W substituting for Al at the metastable form of the coincidence interface of RuAl(110) with O-terminated α-quartz SiO2(0001) (interfacial solute density of one atom per 1.26 nm², 10:6 surface cells in coincidence at 0°, SiO2 side strained by 1.1% and -1%) was studied in RPBE (remark: not checked against measurements; an idealized interface, with no sites tried inside the SiO2; the partner has distorted; the clean interface may be only metastable; the host has moments that may be an artifact; the interface was relaxed in a higher electronic state), where its min E_seg vs. substitutional solute in bulk RuAl (E_seg < 0: segregation favored) equals 0.29 eV.
Within r²SCAN, Ti substituting for Ru at the Σ7 (321)[-111] symmetric tilt grain boundary in CsCl-type RuAl (substituting for Ru 2.1 Å from the boundary plane, one solute atom per 1.00 nm²) (remark: not checked against measurements) is found to have an E_seg relative to a substitutional site in bulk RuAl (negative if bound) of -0.42 eV.
Within RPBE, W substituting for Ru at the coincidence interface of RuAl(110) with Si-terminated 3C-SiC(111) (one solute atom per 1.64 nm², matched at 13:20 surface cells, rotated by 16.1°, SiC strained by 0.8% and -1.3%) (remark: not checked against measurements; an idealized interface, with no sites tried inside the SiC) is found to have a min E_seg vs. substitutional solute in bulk RuAl (E_seg < 0: segregation favored) of -0.22 eV.